First-principles data

| Formula | Symmetry | Case | Theory | Average nearest-neighbor distance [angstrom] | Film thickness t from the outermost nuclear positions [angstrom] | Smallest interatomic separation [angstrom] |
|---|---|---|---|---|---|---|
| (110)-oriented AlCuNb surface | #107 | slab thickness = 16.2 Å | r²SCAN | 2.561 | 14.44 | 2.432 |
| (100)-oriented Ca2RbCl5 surface | #71 | slab thickness = 6.3 Å | HSE | 2.760 | 6.067 | 2.604 |